Simulation summary

MgGa2SnN4 (space group I-42m) was studied in r²SCAN, where its bulk modulus equals 163 GPa.
Within r2SCAN+U+rVV10, CsLiFeCl4 (space group P-1, #2) is found to have a minimum lithium–chlorine bond distance d_min of 2.28 Å, a minimum iron–chlorine bond distance d_min of 2.34 Å and a minimum cesium–chlorine bond distance d_min of 3.50 Å.